Calculated properties

Within HSE06 hybrid DFT, wurtzite-stannite Ag₂HgSnSe₄ is found to have a calculated band gap of 0.46 eV. Within DSH, magnesium aluminate spinel (space group Fd3̄m, No. 227) (under uniaxial strain of +1.5% in the [111] direction, other dimensions fixed) is found to have a calculated band gap of 8.81 eV. Within BEEF-vdW, Mn₂Ga₃ (space group P3̄m1, No. 164) (AFM, alternating (112̄0) planes) is found to have a calculated band gap of 0.00 eV. H2CdF4 (space group C2/m) was studied in TASK, where its calculated band gap equals 7.04 eV.